{"formula": "cleavage of the Si–O bond in Si(CH₃)(OH)₂-OSiH₃, a molecular model of low-k organosilicate glass, by aqueous HF", "case": "1 M etchant, 2 more waters treated explicitly, associative channel", "xc": "PBE0-D3(BJ)/SMD//B3LYP-D4", "remark": "this method missed its lab check", "Gibbs energy barrier at 25 °C (largest rise from the reactants or any minimum reached first) [kJ/mol]": 69.1, "log10 of the Eyring rate per bond in s⁻¹ (25 °C, 1 mol/L of etchant)": 0.7}
{"formula": "amorphous Ta2O5", "case": "one triplet O2 molecule, at one cell's bottleneck, in a ring of 6 Ta and 6 O atoms, centred 1.72 Å from the nearest atom of the undisturbed glass, closest contact O to O 2.51 Å", "xc": "r²SCAN on r²SCAN+rVV10 geometries", "remark": "not checked against measurements; a learned potential made the glass; the search can miss sites where the gas takes an electron or reacts", "barrier to permeation (highest point of the easiest path through the glass, relative to the free gas) [eV]": 1.07, "barrier to diffusion (highest point of the easiest path through the glass, relative to the lowest site) [eV]": 0.99}
{"formula": "the gas-phase protolysis GaH(CH3)2 + H2 → GaH2(CH3) + CH4", "xc": "CCSD(T)//ωB97X-D3(BJ)", "reaction enthalpy at 298 K [kJ/mol]": -20.8}
{"formula": "Li atom occupying an Ta site in amorphous TaC", "case": "unweighted average over sites", "xc": "RPBE on r²SCAN geometries", "remark": "not checked against measurements; a learned potential made the glass; other atoms move most in some hops; some hops don't start from their lowest state; only 2 sites gave a value; sites were chosen for an easy hop of the host's atom", "barrier to hop into a neighbouring Ta vacancy [eV]": 0.14, "activation energy of the vacancy hop relative to Ta's own (barrier difference less binding) [eV]": -1.15}
{"formula": "amorphous InGaZnO_x (In/Ga/Zn molar ratio 1/4/1)", "case": "Ga atom (bonded to 4 O; to 5 O without the defect; 2.39 Å from the defect) at an O vacancy holding one H (charge +1; as H on metal; the missing O was bonded to 3 Ga and 1 Zn; nearest metals Ga at 1.8 Å, Ga at 2.0 Å, Ga at 2.4 Å, Zn at 2.6 Å and Ga at 3.6 Å)", "xc": "HSE06 on r²SCAN geometries", "remark": "such values missed their lab check; a learned potential made the glass", "quadrupole coupling C_Q of ⁷¹Ga [MHz]": 12.5}
{"formula": "tetragonal rutile SnO₂", "case": "Ag at the Sn position (Ag_{Sn}), spin magnetic moments of 1 and 2 μB in charge states 0 and -1, respectively", "xc": "HSE06", "mass-weighted displacement ΔQ between the charge states (0/-1) [amu^½ Å]": 1.52, "largest displacement of an atom between the charge states (0/-1) [Å]": 0.12}
{"formula": "an N vacancy with added O near the interface of SiO2 on GaN(1-100)", "case": "0.5 Å into the GaN from interface 1", "xc": "HSE06", "remark": "one site in one model; includes a wider rearrangement of the stack; not checked against measurements", "binding energy (positive if bound) relative to a free O atom (charge +1 before and after) [eV]": 7.27}
{"formula": "OsAl", "sg": "Pm-3m", "xc": "PBEsol on rescaled r²SCAN geometries", "remark": "not checked against measurements", "bulk ballistic conductance per area at 300 K (along [100]) [×10¹⁵ S/m²]": 1.27}